Calculated properties

| Formula | System | Method | Remark | Result |
|---|---|---|---|---|
| bare m-ZrO2(-111) | reaction Ti(NMe2)4 → Ti(NMe2)3* + NMe2* (dissociative adsorption), 1.33 nm² cell | r2SCAN+rVV10 | - | top of the slab's occupied states referenced to vacuum before the step -6.88 eV; slab ε_LUMO referenced to the vacuum level (before reaction) -2.72 eV; Δμz per cell at the TS relative to the surface before reaction (z along the outward normal) 0.66 e Å |
| α-cristobalite SiO2(101) at a single-silanol coverage of 4.9 groups/nm² | etch step (*CH2)SiF(CH3)2 + HCl(g) → *CH3 + SiClF(CH3)2(g) (HCl breaking the last Si-C back bond), 1.63 nm² cell | r2SCAN+rVV10 | - | slab HOMO energy vs. vacuum after reaction, with any gas-phase product removed -7.98 eV; lowest unoccupied energy level of the slab relative to vacuum after the reaction step and removal of any gaseous product -1.35 eV; outward dipole difference per cell, μ_final − μ_initial, between the surfaces after and before the step, with any gaseous product desorbed -0.18 e Å |
| hydroxylated α-Al2O3(0001), with 15.3 bridging OH per nm² | reaction O-H* + As(NMe2)3 → O-As(NMe2)2* + HNMe2 (first ligand exchange), 1.37 nm² cell | r2SCAN+rVV10 | - | energy of the slab's highest occupied state with respect to vacuum after reaction and desorption of any gaseous byproduct -5.01 eV; slab LUMO energy relative to vacuum after the reaction step (any gaseous product removed) -0.60 eV; μ_after − μ_before for the surface in this step (per cell, outward component, without any gaseous product) 0.16 e Å |
| AlN(10-10) surface with one NH2 bonded to each topmost Al atom and one H to each topmost N atom | reaction N-H* + Si2Cl6 → N-Si(SiCl3)Cl2* + HCl (first ligand exchange; SiCl3 = trichlorosilyl), 0.93 nm² cell | r2SCAN+rVV10 | - | top of the slab's occupied states referenced to vacuum before the step -5.28 eV; slab ε_LUMO referenced to the vacuum level (before reaction) -1.14 eV; energy of the slab's highest occupied state with respect to vacuum after reaction and desorption of any gaseous byproduct -5.99 eV; slab LUMO energy relative to vacuum after the reaction step (any gaseous product removed) -1.89 eV |
| monoclinic HfO2(-111) hydroxylated to 2.3 terminal OH/nm² and 2.3 bridging OH/nm² | reaction O-H* + AlMeCl2 → O-AlCl2* + CH4 (first ligand exchange), 1.31 nm² cell | r2SCAN+rVV10 | - | energy of the slab's highest occupied state with respect to vacuum after reaction and desorption of any gaseous byproduct -7.28 eV; slab LUMO energy relative to vacuum after the reaction step (any gaseous product removed) -2.43 eV; μ_after − μ_before for the surface in this step (per cell, outward component, without any gaseous product) -0.19 e Å |
| NH2/NH-terminated β-Si3N4(0001) (6.0 NH2/nm², 6.0 NH/nm²) | etch step (*N)2(*NH)SiCl + H2O(g) → (*N)2(*NH)Si(OH) + HCl(g) (H2O replacing Cl), 1.50 nm² cell | r2SCAN+rVV10 | - | highest occupied orbital energy of the initial slab on the absolute vacuum scale -4.51 eV; position of the slab's lowest empty level prior to reaction, with the vacuum level set to zero -0.60 eV; slab HOMO energy vs. vacuum after reaction, with any gas-phase product removed -4.36 eV; lowest unoccupied energy level of the slab relative to vacuum after the reaction step and removal of any gaseous product -0.65 eV |
| dimerized Si0.5Ge0.5(100)-(2×1) with all dimer atoms singly capped by chlorine | etch step (*Ge)2SiCl2 → the surface without it + SiCl2(g) (SiCl2 leaving; once the site has reacted with 1 Cl2), at the Si that starts bonded to Cl at 2.03, Cl at 2.09, Ge at 2.37 and Ge at 2.43 Å, whose 2.37 Å bond breaks, whose 2.43 Å bond breaks, 1.22 nm² cell | r2SCAN+rVV10 | includes the strain of a crowded layer; its k-points omit Γ, so the gap may be too wide; one random arrangement of the alloy | highest occupied orbital energy of the initial slab on the absolute vacuum scale -6.28 eV; position of the slab's lowest empty level prior to reaction, with the vacuum level set to zero -4.81 eV; slab HOMO energy vs. vacuum after reaction, with any gas-phase product removed -6.44 eV; lowest unoccupied energy level of the slab relative to vacuum after the reaction step and removal of any gaseous product -5.69 eV |
| dimerized silicon (100)-(2×1) with one Si–H bond per dimer atom | reaction Si-H* + Ta(NMe2)5 → Si-NMe2* + TaH(NMe2)4 (ligand's swap with surface hydrogen), 1.18 nm² cell | r2SCAN+rVV10 | its k-points omit Γ, so the gap may be too wide | top of the slab's occupied states referenced to vacuum before the step -5.26 eV; slab ε_LUMO referenced to the vacuum level (before reaction) -3.56 eV; energy of the slab's highest occupied state with respect to vacuum after reaction and desorption of any gaseous byproduct -4.87 eV |
| bare bixbyite In2O3(111) | etch step *InBr + HBr(g) → *InBr-Br + H (on 1 O), where Br is shared with In (HBr splitting its H-Br bond; once the site has reacted with 1 HBr), 1.78 nm² cell | r2SCAN+rVV10 | - | highest occupied orbital energy of the initial slab on the absolute vacuum scale -6.49 eV; position of the slab's lowest empty level prior to reaction, with the vacuum level set to zero -5.08 eV |
| Ge(111), with one H on each top Ge atom | etch step (*Ge)3GeF + HF(g) + NH3(g) → (*Ge)2GeF2 + *GeH + NH3(g) (HF breaking the Ge-Ge back bond, with NH3 as the proton's relay), 1.25 nm² cell | r2SCAN+rVV10 | its k-points omit Γ, so the gap may be too wide | highest occupied orbital energy of the initial slab on the absolute vacuum scale -4.99 eV; position of the slab's lowest empty level prior to reaction, with the vacuum level set to zero -3.50 eV; slab HOMO energy vs. vacuum after reaction, with any gas-phase product removed -5.20 eV; lowest unoccupied energy level of the slab relative to vacuum after the reaction step and removal of any gaseous product -3.65 eV |
| amorphous Si2N2O with 1.7 NH2, 3.4 OH and 3.4 NH per nm² | etch step (*O)Si(OH)3 + H2O(g) → *OH + Si(OH)4(g) (H2O breaking the last Si-O back bond, with a neighbouring group of the surface as the proton's relay; once the site has reacted with 2 H2O), at the Si that starts bonded to O at 1.62, O at 1.62, O at 1.63 and O at 1.63 Å, whose 1.62 Å bond breaks, 1.18 nm² cell | r2SCAN+rVV10 | its edge-sharing tetrahedra may be unusually reactive; one patch of a glass that a learned potential made; one site of one small amorphous model; the surface is metastable, as it has a lower form | slab HOMO energy vs. vacuum after reaction, with any gas-phase product removed -5.89 eV; lowest unoccupied energy level of the slab relative to vacuum after the reaction step and removal of any gaseous product -1.46 eV; outward dipole difference per cell, μ_final − μ_initial, between the surfaces after and before the step, with any gaseous product desorbed -0.03 e Å |
| amorphous InGaZnO4 with 6.9 OH per nm² | reaction OH* + EtOH → OEt* + H2O (surface group's replacement), 1.16 nm² cell | r2SCAN+rVV10 | one patch of a glass that a learned potential made | energy of the slab's highest occupied state with respect to vacuum after reaction and desorption of any gaseous byproduct -5.45 eV; slab LUMO energy relative to vacuum after the reaction step (any gaseous product removed) -3.61 eV; μ_after − μ_before for the surface in this step (per cell, outward component, without any gaseous product) 0.26 e Å |
| wurtzite ZnO(10-10) fluorinated to 11.9 F nm⁻² | etch step HBr(g) → Br (on 2 Zn) + H (on 1 O), with the surface's O-Zn formed, and F-Zn and O-Zn parted (HBr splitting its H-Br bond, starting over Zn and O), 1.34 nm² cell | r2SCAN+rVV10 | the surface is metastable, as it has a lower form | highest occupied orbital energy of the initial slab on the absolute vacuum scale -7.96 eV; position of the slab's lowest empty level prior to reaction, with the vacuum level set to zero -6.21 eV; change in surface-normal dipole per cell with products adsorbed vs. the pre-reaction surface (outward positive) 0.13 e Å |
| 4H-SiC(0001) with a single hydrogen atom chemisorbed on each first-layer Si atom | etch step (*C)SiH3 + *Si-H → *C-*Si + SiH4(g), where the two that stay were already bonded before the step (SiH4 leaving, with a neighbour's H; once the site has reacted with 2 H2), 0.98 nm² cell | r2SCAN+rVV10 | on the hexagonally stacked one of this polytype's two terraces | highest occupied orbital energy of the initial slab on the absolute vacuum scale -6.03 eV; position of the slab's lowest empty level prior to reaction, with the vacuum level set to zero -3.22 eV; transition-state shift in the cell's outward dipole moment, referenced to the surface before the step 0.21 e Å |
| diamond(111) bearing one H atom on each of its top C atoms | etch step (*C)3CH + H2O(g) + H2O(g) → (*C)3C(OH) + H2(g) + H2O(g) (H2O replacing H, with a second H2O as the proton's relay), 0.88 nm² cell | r2SCAN+rVV10 | its k-points omit Γ, so the gap may be too wide | highest occupied orbital energy of the initial slab on the absolute vacuum scale -3.98 eV; position of the slab's lowest empty level prior to reaction, with the vacuum level set to zero -0.58 eV; slab HOMO energy vs. vacuum after reaction, with any gas-phase product removed -4.11 eV; lowest unoccupied energy level of the slab relative to vacuum after the reaction step and removal of any gaseous product -0.69 eV |
| (11-20) surface of GaN, otherwise clean | reaction N2H4(g) + Cl* → N2H3* + HCl(g) (exchange with a surface group; the molecule's H atom bonds to the surface group's Cl atom, and the rest of the molecule stays on the surface) at a surface Ga atom, a neighbouring N bears H, 1.14 nm² cell | r2SCAN+rVV10 | its k-points omit Γ, so the gap may be too wide | top of the slab's occupied states referenced to vacuum before the step -6.31 eV; slab ε_LUMO referenced to the vacuum level (before reaction) -3.51 eV; energy of the slab's highest occupied state with respect to vacuum after reaction and desorption of any gaseous byproduct -5.23 eV; slab LUMO energy relative to vacuum after the reaction step (any gaseous product removed) -2.38 eV |
| clean AlN(11-20) | neutral Zn atom on Al's site, 1.07 nm² cell | r2SCAN+rVV10 | its k-points omit Γ, so the gap may be too wide | highest occupied level of the slab (with Zn in the fifth atomic layer, relative to vacuum) -6.10 eV; lowest unoccupied level of the slab (with Zn in the fifth atomic layer, relative to vacuum) -5.84 eV |
| fluorinated anatase TiO2(101) with 5.2 terminal and 5.2 bridging F per nm² | etch step *TiF + HCl(g) → *TiF-Cl + H (on 1 O), where Cl is shared with Ti (HCl splitting its H-Cl bond), at a site with one Ti that starts bonded to O at 1.86, O at 1.93, O at 1.93, O at 1.96, O at 2.00 and F at 1.98 Å, 1.16 nm² cell | r2SCAN+rVV10 | - | highest occupied orbital energy of the initial slab on the absolute vacuum scale -9.69 eV; position of the slab's lowest empty level prior to reaction, with the vacuum level set to zero -6.76 eV; transition-state shift in the cell's outward dipole moment, referenced to the surface before the step -0.05 e Å |